DFT results

optB88-vdW gives a (10-10) slab of Al3Ca3Ge2Zn (space group #189) (film thickness 18.1 Å) a N(E) within ~0.2 eV of EF of 0.380 states/eV per atom.

rev-vdW-DF2 gives the (11-20) surface of LaRu (space group P63/mmc) (9.7 Å film) (remark: doubtful) a N(E) within ~0.2 eV of EF of 0.718 states/eV per atom.

DFT-HSE06 predicts that a (100) slab of AuBaSc (space group #129) (film thickness 7.2 Å) has a N(E) within ~0.2 eV of EF of 0.961 states/eV per atom.

DFT-PBEsol predicts that a (010) slab of InPd2 (space group #62) (film thickness 8.4 Å) has a N(E) within ~0.2 eV of EF of 0.440 states/eV per atom.